Simulation summary

When potassium substituting for gallium ($\mathrm{K_{Ga}}$) in GaN (gallium mononitride) (charge -1, spin 1/2, about Cs symmetry, nucleus: Ga with 4 N at 1.94 to 1.98 Å, 4.95 Å from the atom with the most spin) is calculated with PBEsol on HSE06 geometries, the ⁶⁹Ga nuclear quadrupole coupling eQV_zz/h is 3.91 MHz and the Voronoi spin population of the atom is 0.000 electrons.

When the band of the O-H stretch of weakly hydrogen-bonded OH bonded to Ga and In (one mode per cell) at the reacting site after the step O-H* + O-SiMe2(NMe2)* → (O)2SiMe2* + HNMe2 (earlier: SiMe2(NMe2)2 binds at O-H and loses NMe2 as HNMe2) on InGaZnO$_{4}$ (amorphous, surface OH: 6.9 nm⁻²) (simulation cell of 1.2 nm²) is calculated with PBEsol (remark: one small patch, and a learned potential made the glass; the product may have lower forms), the average bond length for the stretching mode is 0.981 angstrom.

When F-43m AlSb with [Sn_Al] = 1.1×10²¹ cm⁻³ (6.25% of Al sites) (neutral dopants periodically arranged on sites of -43m symmetry, undoped lattice constants from r2SCAN+rVV10) is calculated with r2SCAN (remark: not checked against measurements), the interatomic distance from Sn averaged over its first nearest neighbors (1NN) is 2.862 angstrom, the Sn displacement from the substitutional site is 0.00 angstrom and the mean NN distance d$_{NN}$ of the replaced atom (undoped host) is 2.667 angstrom.

When the reaction Cu(C2H5)* → Cu* + C2H5* on Al/Cu-terminated η2-CuAl(001) (axes b < c < a) is calculated with RPBE//rev-vdW-DF2, the activation energy from the adsorbed reactant is 0.54 eV.

We ran RPBE//rev-vdW-DF2 on the reaction Ti(CH3CH(CH3)O)4* → Ti(CH3CH(CH2)O)(CH3CH(CH3)O)3* + H* on Si/Ti-terminated Ti5Si3(0001) (remark: this method puts whole depositions too far uphill; the program warned about an electronic state) and found that its reaction energy at infinite separation of the adsorbed species is -0.53 eV.

When the sulfur interstitial ($\mathrm{S_{i}}$) in Ta (elemental tantalum) in P4$_{2}$/mnm (ground-state site, S–Ta coordination number 7, sulfur uptake from H$_{2}$S with H$_{2}$ evolution) is calculated with r2SCAN (remark: not checked against measurements), the heat of solution without zero-point correction is -0.41 eV and the ZPE-corrected solution energy is -0.48 eV.

When an O atom (neighbours Ga at 1.87 Å (which has 4 O), Ga at 1.89 Å (5 O), Ga at 2.14 Å (6 O)) in amorphous InGaZnO_x (In/Ga/Zn molar ratio 1/4/1) (no defects, quench #6) is calculated with r2SCAN (remark: not checked against measurements; a learned potential made the glass), the O 1s XPS binding energy shift (initial-state approximation) referenced to the mean of all O sites in the defect-free film is -0.35 eV.

We ran r²SCAN+rVV10 on the reaction Sn-O + NH3 → Sn-NH2 + H-O of one molecule with one Sn-O bond in SnO$_{2}$ in non-crystalline form (one scissile bond of 2.05 Å selected for a low-lying transition state, with 5 O around the target Sn and 3 Sn around the leaving O, whose other bonds are at 106° and 126° to it) (remark: barely checked against measurements; a learned potential made the glass; other bonds change too; probably about 0.2 eV too low, to judge by coupled cluster on molecules; the search is unsure in glasses with a metal; includes the molecule's move from another atom, where it may react more easily; the attacked bond doesn't fully break) and found that its E$_{a}$ (from the molecule's lowest state next to the bond) is 0.47 eV.

When the reaction TiCl4 → TiCl3* + Cl* (dissociative adsorption) on TiN(100) clean surface (surface supercell of 1.16 nm²) is calculated with transition-state theory on RPBE//r²SCAN+rVV10 (remark: r2SCAN+rVV10 missed its lab check on barriers; a structure isn't fully relaxed), the log10 k$_{ads}$→TS (k in s⁻¹) at 100 °C is -1.8, the log10 k$_{ads}$→TS (k in s⁻¹) at 200 °C is 1.4, the log10 k$_{ads}$→TS (k in s⁻¹) at 300 °C is 3.5 and the log10 k$_{ads}$→TS (k in s⁻¹) at 400 °C is 5.0.

When an In atom (bonded to 5 O; 3.93 Å from the defect) at interstitial H (charge -1; as a hydroxyl; nearest metals Zn at 2.3 Å, Zn at 2.4 Å, Zn at 2.5 Å, Zn at 2.6 Å and In at 2.8 Å) in amorphous InGaZnO_x (In/Ga/Zn molar ratio 2/1/3) is calculated with r2SCAN (remark: such values missed their lab check, which had only other elements; a learned potential made the glass; metals trap two of the electrons, and in HSE06 such forms are almost never as stable as charge +1; includes a lasting rearrangement of the glass), the ¹¹⁵In quadrupolar coupling constant C_Q is 391 MHz and the EFG asymmetry parameter η is 0.39.

We ran RPBE on r²SCAN geometries on an additional niobium atom in the amorphous Ta$_{39}$Al$_{14}$N$_{47}$ matrix (initial guess: largest voids, structure relaxed, mean across sites) (remark: the same calculation in r2SCAN missed its lab check; a learned potential made the glass; single hops understate the barrier to diffusion) and found that its lowest barrier for a single hop is 1.54 eV and its saddle-point energy of the lowest-barrier hop relative to bulk Nb is 2.66 eV.

We ran r2SCAN on S substituting for Si at the coincidence interface of tetragonal MoSi$_{2}$(110) with N-terminated WC-type TaN(0001) (most open Si site, solute density 1/0.71 nm⁻², coincidence cell 4:9, twist 0.1°, ε(TaN) = 2.8%, 2.5%) (remark: not checked against measurements; an idealized interface, with no sites tried inside the TaN) and found that its E$_{seg}$ vs. substitutional solute in bulk MoSi$_{2}$ (E$_{seg}$ < 0: segregation favored) is -1.37 eV.

We ran HSE06 on Ru on Al's site in wurtzite AlN in P63mc (charge 0, spin 1/2, about C1 symmetry, nucleus: N with 3 Al at 1.84 to 1.88 Å and 1 Ru at 2.02 Å, 2.02 Å from the atom with the most spin, the lower in isotropic coupling's size of 2 such) and found that its smallest-magnitude principal value of the ¹⁴N hyperfine tensor is 0.11 MHz, its ¹⁴N A-tensor eigenvalue of intermediate magnitude is 3.50 MHz, its principal ¹⁴N hyperfine coupling constant of largest magnitude is 14.4 MHz and its core contribution to A$_{iso}$(¹⁴N) is -2.54 MHz.

We ran r²SCAN+rVV10//rev-vdW-DF2 on SiH$_{3}$CH$_{3}$* dissociation into SiH$_{2}$CH$_{3}$* and H* on the Si-terminated (112) surface of tetragonal WSi$_{2}$ with 18.5 preadsorbed W atoms per nm² (A = 1.24 nm²) (remark: the same calculation in rev-vdW-DF2 missed its lab check on clean surfaces' barriers; an adsorbed state may be short-lived; it may split as it lands; the barrier may be far too high, as the path may not begin at the reactant's lowest pose; the layer is metastable; the barrier may be far too high, as the top wasn't joined to the reactant; no saddle, as the path falls straight to the products) and found that its forward barrier on the proposed reaction coordinate, measured from the adsorbed reactant is 0.54 eV.

When gaseous ZrH4 (name: zirconium tetrahydride) is calculated with B2GP-PLYP-D3(BJ)//ωB97X-D3(BJ) (remark: this method's mean absolute error is over its lab check's limit), the adiabatic electron affinity EA_ad is 0.87 eV.

When HfO$_{2}$:Tb (18.8 cat%) in the monoclinic P21/c phase with compensating V_O on 4.69% of sites (unstressed, disorder represented by a single Hf$_{26}$Tb$_{6}$O$_{61}$ quasirandom cell) is calculated with HSE06, the tr(ε^S)/3 (static, relative) is 16.7, the lowest principal low-frequency permittivity at constant strain, electronic plus ionic is 14.9, the intermediate principal value of the clamped static dielectric tensor is 17.1 and the largest principal static dielectric constant at fixed strain is 18.0.

When OH* on CH$_{3}$C-precovered Ir(111), 5.8 CH$_{3}$C nm⁻² (A = 1.03 nm²) is calculated with rev-vdW-DF2, the net Bader charge of the adsorbate is -0.47 e, the change in surface work function after adsorption is 0.12 eV and the highest unscaled harmonic adsorbate frequency ω$_{max}$ is 3594 cm⁻¹.

When the reaction (CH3)2NNH2* → N(CH3)2* + NH2* on Mo(110) precovered with 1.1 PhMe per nm² (A = 1.75 nm²) is calculated with harmonic transition-state theory on optB88-vdW//rev-vdW-DF2 (remark: the same calculation in rev-vdW-DF2 missed its lab check on clean surfaces' barriers; any barrier to entering the layer is left out; may be too fast, as any rise to the separated fragments isn't counted), the common logarithm of the reaction probability per surface collision from the gas phase at 300 °C, layer blocking not included is 0.0.

We ran r2SCAN on mode I cleavage on (101) in CuAl$_{2}$ (copper dialuminide) in I4/mcm (C16 phase) (remark: this method missed its lab check; leaves out plastic flow and lattice trapping) and found that its K_Ic (Griffith) is 0.60 MPa m^0.5.

When SiCl adsorbed on the Si-terminated TaSi$_{2}$(10$\bar{1}$2) surface precovered with 11.8 Si atoms/nm² (A = 1.53 nm²) is calculated with rev-vdW-DF2 (remark: the surface itself rearranges; the layer rearranges into a higher form than its reference, and a lower one may exist), the shortest Si_ads–Si_surf distance is 2.31 angstrom and the Si–Cl bond length in the adsorbate is 2.09 angstrom.

We ran PBEsol on HSE06 geometries on a hafnium–tin defect pair ($\mathrm{Hf_{Si}}$–$\mathrm{Sn_{Si}}$) in alpha-quartz silicon(IV) oxide in P3$_{2}$21 (charge +1, spin 1/2, about C1 symmetry, nucleus: Sn with 4 O at 1.90 to 2.01 Å, part of the defect, 2.01 Å from the atom with the most spin) and found that its Voronoi spin population of the atom is -0.008 electrons.

We ran HSE06 ΔSCF on r²SCAN geometries on an O atom (neighbours Ga at 1.89 Å (which has 5 O), In at 2.14 Å (6 O), In at 2.18 Å (6 O), In at 2.48 Å (6 O)) in amorphous InGaZnO_x (In/Ga/Zn molar ratio 2/1/1) (no defects, quench #8) (remark: not checked against measurements; a learned potential made the glass) and found that its ΔBE(O 1s) relative to the O mean in the defect-free film is -0.07 eV.

We ran a collision-limit estimate on ωB97M(2)//PBE0-D3(BJ) with Lindemann falloff on the gas-phase reaction CH2CCHNCH2 → CH2CCH + CH2N (remark: not checked against measurements) and found that its common logarithm of an upper bound to k in s⁻¹ at 300 °C, N$_{2}$ bath gas at 100 Pa is -6.4.

We ran harmonic transition-state theory on rev-vdW-DF2 on the elementary step NH$_{3}$(ads) + O(ads) → NH$_{2}$(ads) + OH(ads) on the Al-terminated (10$\bar{1}$1) surface of Ni$_{2}$Al$_{3}$ (remark: this method missed its lab check on barriers) and found that its log10 of the site-normalized forward rate constant in s⁻¹ at unit coverages, 200 °C is 8.9, its log10 of the site-normalized forward rate constant in s⁻¹ at unit coverages, 300 °C is 9.4, its log10 of the site-normalized forward rate constant in s⁻¹ at unit coverages, 400 °C is 9.8 and its log10 of the backward rate constant in site⁻¹ s⁻¹ at 300 °C and unit coverages is 8.6.

We ran HSE06//r²SCAN+rVV10 on the H-terminated Ge(110) surface, one H atop each top Ge atom, after Br substitution of 6.6 H nm⁻² (cell area 1.36 nm²) (remark: r2SCAN+rVV10 missed its lab check on level shifts) and found that its valence band maximum of the slab's upper half relative to vacuum is -5.92 eV and its conduction band edge of the slab's upper half on the absolute (vacuum) scale is -4.52 eV.

When a Zn atom (bonded to 4 O at 1.91 to 2.09 Å) in amorphous ternary oxide containing gallium and zinc in a mole ratio of 2 to 1 (no defects, quench #8) is calculated with r²SCAN with semicore states (remark: such values missed their lab check; a learned potential made the glass), the electric quadrupole interaction constant C_Q(⁶⁷Zn) is 32.7 MHz.

We ran ωB97X-D3(BJ) on the encounter complex of NiCl$_{2}$ and HBr en route to the oxidative-addition product NiHBrCl$_{2}$ in the gas phase (S = 1) and found that its Br-H bond length (bond that breaks during the reaction) is 1.43 angstrom, its MBO of the Br–H bond that breaks in the reaction is 0.95, its r_Ni–Br (bond formed during the reaction) is 2.53 angstrom, its MBO(Ni–Br) for the bond formed during the reaction is 0.42, its r_Ni–H (bond formed during the reaction) is 2.95 angstrom and its MBO(Ni–H) for the bond formed during the reaction is 0.00.

When an O atom (bonded to 2 Si at 1.61 to 1.62 Å with an angle of 156°; 3.1 Å from the defect's centre; 2.0 Å into the amorphous SiO2 from the interface at the C face (000-1) of 4H-SiC) at a C dangling bond (backed by three Si) with P in place of the C (charge 0; 0.3 Å into the 4H-SiC from the interface at the C face (000-1) of 4H-SiC) in a stack of 4H-SiC/SiO$_{2}$ heterostructure formed on the polar faces is calculated with r²SCAN ΔSCF on HSE06 geometries (remark: atoms' shifts narrowly missed their lab check; one small model of the interface), the O 1s BE shift (reference: mean peak position inside the amorphous SiO$_{2}$, defect absent) is -0.39 eV.

We ran HSE06 on Al on Ti's site next to F on O's site in anatase TiO2 in I41/amd (charge +1, spin 1/2, about C1 symmetry, nucleus: Ti with 6 O at 1.88 to 2.28 Å, 2.28 Å from the atom with the most spin) (remark: a lower, rearranged state exists) and found that its ⁴⁷Ti principal hyperfine coupling constant (smallest in magnitude) is 1.70 MHz, its principal value of A(⁴⁷Ti) with the second-largest magnitude is 1.78 MHz, its principal titanium-47 hyperfine parameter of greatest magnitude is 1.85 MHz and its a$_{iso}$^core(⁴⁷Ti) is -0.51 MHz.

When one B atom on free-standing monolayer 1H-WS$_{2}$ with two S vacancies, one in each face and as close as they can be is calculated with rev-vdW-DF2 on r²SCAN+rVV10 geometries (remark: barely checked against measurements), the binding energy at the most stable site (relative to the free atom, positive if bound) is 5.24 eV and the energy relative to an adatom on the pristine sheet, at its deepest site is -3.20 eV.

We ran HSE06 on the H-decorated V_As near the interface between Al$_{2}$O$_{3}$ and cation-terminated In$_{0.5}$Ga$_{0.5}$As(001) (distance into In$_{0.5}$Ga$_{0.5}$As from interface 1: 2.0 Å (upper cation-terminated (001) face of In$_{0.5}$Ga$_{0.5}$As, Al$_{2}$O$_{3}$ overlayer)) (remark: one site in one model; a metastable level; the passivant doesn't stay bonded at the defect; includes a wider rearrangement of the stack; its depth differs with its charge; this method missed its lab check) and found that its +2/+1 CTL relative to the In$_{0.5}$Ga$_{0.5}$As VBM is 0.48 eV.

We ran RPBE on r²SCAN geometries on palladium substituting for silicon ($\mathrm{Pd_{Si}}$) in TiSi$_{2}$ (titanium disilicide) in Cmcm (energetically preferred site among the inequivalent ones) (remark: not checked against measurements) and found that its Pd impurity formation energy, referenced to bulk Pd and bulk Si is -0.68 eV.